Crystal & System & Theory & Remark & Result \\
\hline
a free-standing (111) film of 6 cation layers cut from cubic (fluorite, Fm-3m) CeO2 & 1×2 cell, bare, doped with 1 Hf for Ce per 102 Å² cell, dopants in the outermost cation layer & r²SCAN+rVV10 & not checked against measurements; the k-mesh can miss a band edge & dopant-side surface ionization potential 6.45 eV; energy from the valence band maximum to the vacuum level at the far face 6.41 eV; electron affinity χ on the dopant side 4.52 eV; surface electron affinity on the side of the slab furthest from the dopant atoms 4.49 eV; theoretical E_gap (counting any surface states) 1.93 eV \\
free-standing (011)-oriented film of polar orthorhombic HfO₂ (Pmn21, 5 cation layers thick) & Miller indices referred to a 3.4 × 5.1 × 3.8 Å cell, NH substituted for O, 2 per 43 Å² surface cell on each side & one-shot HSE06 on r²SCAN+rVV10 orbitals and geometries & this method missed its lab check; it may have no barrier to the lower form; sensitive to the arrangement of H; only metastable; the k-mesh can miss a band edge & bulk-referenced ionization potential of the positively polarized surface 6.45 eV; ionisation energy from the bulk band edge (polarisation's negative face) 8.62 eV \\
m-ZrO₂ (010) slab in vacuum (P21/c, 6 cation layers) & 1 × (2 N replacing 3 O) per surface in a 27 Å² cell & one-shot HSE06 on r²SCAN+rVV10 orbitals and geometries & not checked against measurements; the k-mesh can miss a band edge & ionization energy averaged over both surfaces 6.12 eV; E_vac − E_CBM averaged over both faces 2.42 eV \\
a free-standing (010) film of 6 cation layers cut from polar orthorhombic (Pca21) ZrO2 & polar axis c, 2×1 cell, bare, doped with 2 Gd for Zr and 1 O vacancy per 54 Å² cell, dopants in the middle layers & one-shot HSE06 on r²SCAN+rVV10 orbitals and geometries & not checked against measurements; the doped film is only metastable; the k-mesh can miss a band edge; 4f levels left out & ionization potential (IP) at the face with the higher vacuum level 8.76 eV; lower of the two faces' vacuum levels minus the valence band edge energy 8.65 eV; electron affinity of the surface with the higher vacuum level 3.99 eV; electron affinity of the surface with the lower vacuum level 3.88 eV; theoretical E_gap (counting any surface states) 4.77 eV \\
slab model of the tetragonal Hf₀.₅Zr₀.₅O₂ (112) surface (P42/nmc, free-standing, 8 cation layers) & orientation given in the axes of a 3.6 × 3.6 × 5.2 Å cell, Hf planes alternating with Zr planes, 3 HCl per surface, in-plane cell area 37 Å² & r²SCAN+rVV10 & not checked against measurements; it may have no barrier to the lower form; sensitive to the arrangement of H; only metastable; the k-mesh can miss a band edge & ionization potential (IP) at the face with the higher vacuum level 8.10 eV; lower of the two faces' vacuum levels minus the valence band edge energy 7.95 eV; electron affinity of the surface with the higher vacuum level 4.36 eV; electron affinity of the surface with the lower vacuum level 4.21 eV \\
a free-standing (001) film of 6 cation layers cut from polar orthorhombic (Pca21) ZrO2 & polar axis c, 1×2 cell, with 2 × (OH⁻ added on the positive face and H⁺ added on the negative face), doped with 1 La for Zr and 1 F for O per 53 Å² cell, dopants in the outermost cation layer at the polarization's positive face & r²SCAN+rVV10 & not checked against measurements; sensitive to the arrangement of H; the k-mesh can miss a band edge & ionisation potential at the positive polar surface 6.79 eV; ionization potential (IP) of the negative polar face 5.74 eV; EA of the positively polarized surface 2.75 eV; electron affinity of the negative polar surface 1.70 eV; theoretical E_gap (counting any surface states) 4.05 eV \\
a free-standing (10-10) film of 4 cation layers cut from hexagonal (P-3m1) La2O3 & indexed on a 3.9 × 3.9 × 6.1 Å cell, 2×1 cell, with 5 H2O taken up on each face per 48 Å² cell & r²SCAN+rVV10 & the same calculation in HSE06 missed its lab check; sensitive to the arrangement of H; the k-mesh can miss a band edge & ionization energy from the bulk VBM averaged over both surfaces 5.51 eV \\
GaN (110) slab, free-standing, with 10 cation monolayers, taken from bulk zinc blende (F-43m) GaN & 2×2 slab with H₂O adsorbed on both sides, 6 per 57 Å² on each, indexed to a 4.5 × 4.5 × 4.5 Å cell & r²SCAN+rVV10 & not checked against measurements; some molecules are loosely bound and turn easily; sensitive to the arrangement of H; the k-mesh can miss a band edge & ionization energy averaged over both surfaces 5.24 eV; E_vac − E_CBM averaged over both faces 2.87 eV; theoretical E_gap (counting any surface states) 2.37 eV \\